{"formula": "rhombohedral In₄NSb₃", "sg": "R3m", "xc": "MS-PBEl", "electronic density of states near the Fermi level (within about 0.2 eV) [states/eV per atom]": 0.169}
{"formula": "monoclinic MoZrS₄", "sg": "Cm", "xc": "r2SCAN meta-GGA", "electronic density of states near the Fermi level (within about 0.2 eV) [states/eV per atom]": 0.542}
{"formula": "tetragonal Ta₂ZnCaN₂O₄", "sg": "I-42m", "xc": "BLYP", "remark": "doubtful: it includes the strain energy of another functional's geometry", "energy of mixing ΔE_mix (reference states: CaTaNO₂ and ZnTaNO₂, both in space group I4/mcm) [meV atom⁻¹]": -3.429}
{"formula": "trigonal Zn₃CdMg₂Se₆", "sg": "P3m1", "xc": "MACE-MPA-0 (machine-learned potential)", "remark": "without LO-TO splitting", "ω_max(Γ) [cm^-1]": 261}
{"formula": "rhombohedral Sn₂GePb₅", "sg": "R3m", "xc": "r²SCAN+SOC", "theoretical band gap [eV]": 0.00}
{"formula": "tetragonal CoHf₄", "sg": "I4/m", "case": "under an applied pressure of 6 GPa", "xc": "DFT-LDA", "theoretical band gap [eV]": 0.00}
{"formula": "rhombohedral TaLaBa₂O₆", "sg": "R-3", "xc": "B3LYP", "theoretical band gap [eV]": 5.49}
{"formula": "RbBr3", "sg": "P-1", "xc": "evGW0@r²SCAN", "theoretical band gap [eV]": 4.28}
{"formula": "monoclinic GaIn₃N₄", "sg": "Pm", "xc": "r2SCAN meta-GGA", "density [g/cm^3]": 6.749, "⟨d_NN⟩ [Å]": 2.052, "lattice parameter a [Å]": 5.591, "unit-cell parameter b [Å]": 3.447, "lattice parameter c [Å]": 6.004, "angle β between the conventional lattice vectors a and c [degrees]": 90.09}
{"formula": "trigonal AlYN₂", "sg": "P3m1", "case": "(10-10) biaxial strain, ε_∥ = -1.5%, ε_⊥ = 0", "xc": "HSE06 hybrid DFT", "theoretical lowest direct band-gap energy E_dir [eV]": 3.724}
{"formula": "Pb5Se4Te", "sg": "C2/m", "case": "+0.75% uniaxial strain along [001]", "xc": "HSE06 hybrid DFT", "remark": "without LO-TO splitting", "ω_max(Γ) [cm^-1]": 134}
{"formula": "hexagonal LuTeH", "sg": "P-6m2", "xc": "DFT-LDA", "remark": "doubtful", "average electron effective mass [m₀]": 0.25}